Computed values

silylated SiO2 (α-cristobalite, (101) face) with 2.4 –OSi(CH₃)₃ and 2.4 residual OH per nm², O atom (in C4H8O; bonded to C, and to Si of the surface) of reacted butanal (turned into C5H11O (with CH3 from the slab, on Si)), θ = 0.61 nm⁻² by r²SCAN on r²SCAN+rVV10 geometries (remark: one of several forms of this termination; other products may be lower) → ground-state partial charge on O from Bader analysis -1.39 e, Bader atomic charge q(O) in the core-hole final state, hole charge counted -0.79 e, extra electrons in the adsorbate's Bader volumes with the core hole relative to the ground state (overestimate of charge transfer) 0.33
corundum (aluminum oxide), O_i–Ge_Al complex, charge -1, atom: Al with 7 O at 1.85 to 2.20 Å, 2.1 Å from the defect by HSE06 ΔSCF on r²SCAN geometries (remark: such values missed their lab check, which had only other elements) → change in aluminum 2p binding energy from its perfect-crystal value -0.05 eV
chlorine adatom on free-standing single-layer 1T-PtSe2 by r²SCAN+rVV10 → favored charge state with the Fermi energy at the gap centre 0.00 e
interstitial O in a metal/insulator/metal stack of amorphous SiO2 between Mo(110) electrodes, with 1.8 more O per nm², depth in electrode 3.3 Å (from interface 1), sheet density 8.9×10¹³ cm⁻² by LAK (remark: one site in one model; includes a wider rearrangement of the stack; not checked against measurements) → formation energy at the metal gate Fermi level, chemical potential from O2 molecules -1.02 eV
amorphous multicomponent oxide with In, Ga and Zn cations in a mole ratio of 1:1:4, O atom (neighbours Zn at 1.98 Å (which has 4 O), Zn at 2.00 Å (4 O), Zn at 2.01 Å (3 O), Zn at 2.09 Å (4 O); 2.47 Å from the defect) at an O vacancy (charge +1; the missing O was bonded to 3 Zn; nearest metals Zn at 1.9 Å, Zn at 1.9 Å, Zn at 2.5 Å, Zn at 3.0 Å and Zn at 3.0 Å) by LAK on r²SCAN geometries (remark: a learned potential made the glass; it may ionize in a larger cell; this form is never the stable one in HSE06) → l = 0 component of the spin population in the atom's PAW augmentation sphere 0.008 electrons, on-site p spin magnetisation within the PAW radius 0.032 electrons
amorphous HfO2 with 6.7 OH/nm², reaction O-[C3H9Si]* + Ru(EtCp)2 → O-Ru(EtCp)* + [C3H9Si]EtCp (Ru(EtCp)2 = bis(ethylcyclopentadienyl)ruthenium) at a full inhibitor layer of (dimethylamino)trimethylsilane (bound by SiMe3(NMe2) + H* → SiC3H9* + C2H7N; 2.5 per nm²), less one molecule per cell,, cell footprint 1.19 nm², gas pressure set to 10 Pa by transition-state theory on r²SCAN+rVV10 (remark: not checked against measurements; a higher saddle may lie on the way; an unconfirmed saddle; one patch of a glass that a learned potential made; with estimated vibrations) → log10(net TOF / s⁻¹) at 150 °C, without competing reactions -42.8, log10(net TOF / s⁻¹) at 250 °C, without competing reactions -35.0, log10(net TOF / s⁻¹) at 350 °C, without competing reactions -29.6
gaseous PbS⁻, doublet, anion of: lead monosulfide by ωB97X-D3(BJ) → Hirshfeld partial charge on lead -0.31 e, Hirshfeld partial charge on sulfur -0.69 e, unpaired spin population on lead from Hirshfeld analysis 0.85, unpaired spin population on sulfur from Hirshfeld analysis 0.15
fcc nickel, interstitial F diffusion, path: the lowest for long-range travel by GGA-PBEsol (remark: the same calculation in RPBE missed its lab check) → migration volume (positive if pressure raises the barrier) -0.5 Å³, strain derivative of the migration barrier for biaxial strain in the (111) plane (tensile positive), minimum over orientations 10 meV/%, highest slope of migration energy vs. tensile biaxial strain in the (111) plane among hop orientations 10 meV/%, change in migration barrier per unit tensile strain, uniaxial stress along [100] 2 meV/%
*Al(CH3)Br → *Al(CH3) + *Br on Al3Ta(110) (Al-terminated) by harmonic transition-state theory on r²SCAN+rVV10//rev-vdW-DF2 (remark: the same calculation in rev-vdW-DF2 missed its lab check on barriers; the saddle has no imaginary mode on a rigid slab) → lg(k_fwd/s⁻¹) at 200 °C 8.6, lg(k_fwd/s⁻¹) at 300 °C 9.4, lg(k_fwd/s⁻¹) at 400 °C 9.9, log10 of the site-normalized backward rate constant in s⁻¹ at unit coverages, 300 °C 12.8
H interstitial in amorphous In-Ga-Zn-O (In:Ga:Zn = 2:2:1), 168-atom supercell, sample 1, EF at the CBM, referenced to ½H2 by DD-PBE0 (remark: a learned potential made the glass; not checked against measurements; includes a lasting rearrangement of the glass) → defect formation energy at the lowest-energy site (q = -1, OH beside two trapped electrons) 0.18 eV
gas-phase reaction MgCl(OH) → MgCl + OH by ωB97M(2)//PBE0-D3(BJ) (remark: not checked against measurements) → bond dissociation energy at 298 K (as an enthalpy) 438.7 kJ/mol
amorphous multicomponent oxide with In, Ga and Zn cations in a mole ratio of 4:1:1, O atom (bonded to 2 In, 1 Ga and 1 Zn at 1.98 to 2.15 Å), defect-free quenched configuration #4 by r²SCAN with semicore states (remark: such values missed their lab check; a learned potential made the glass) → electric quadrupole coupling constant C_Q of the O-17 nucleus -2.81 MHz
amorphous In-Ga-Zn oxide (In:Ga:Zn = 1:3:6), O atom (bonded to 1 Ga and 3 Zn; 3.84 Å from the defect) at an O vacancy holding one H (charge -1; as H on metal; the missing O was bonded to 1 Ga and 3 Zn; nearest metals Zn at 1.4 Å, Zn at 1.4 Å, Zn at 1.6 Å, Zn at 3.4 Å and Zn at 3.4 Å) by r²SCAN (remark: such values missed their lab check; a learned potential made the glass; metals trap two of the electrons, and in HSE06 such forms are almost never as stable as charge +1) → electric quadrupole coupling constant C_Q of the O-17 nucleus -2.95 MHz, ηQ 0.66
electron-impact ion-pair formation from gas-phase GaCl3(OH2) giving GaCl2(OH2)⁺ and Cl⁻ by PBE0-D3(BJ)//ωB97X-D3(BJ) (remark: not checked against measurements) → 0 K thermochemical threshold energy 7.75 eV
Ag substituting for Al at the Σ3 (112)[1-10] symmetric tilt grain boundary in CsCl-type RuAl, substituting for Al 1.4 Å from the boundary plane, one solute atom per 0.87 nm² by r²SCAN (remark: not checked against measurements; a lower, rearranged form isn't counted; the host has moments that may be an artifact) → solute segregation energy, referenced to a substitutional site in bulk RuAl (negative values favour segregation) -0.63 eV
amorphous multicomponent oxide with In, Ga and Zn cations in a mole ratio of 1:3:2, Ga atom (bonded to 4 O; 3.74 Å from the defect) at an O vacancy holding one H (charge +1; as H on metal; the missing O was bonded to 2 Ga and 1 Zn; nearest metals Ga at 2.0 Å, Ga at 2.0 Å, Zn at 2.9 Å, Ga at 3.2 Å and Ga at 3.3 Å) by r²SCAN (remark: such values missed their lab check; a learned potential made the glass) → nuclear quadrupole coupling constant C_Q of ⁷¹Ga -8.1 MHz, ηQ 0.21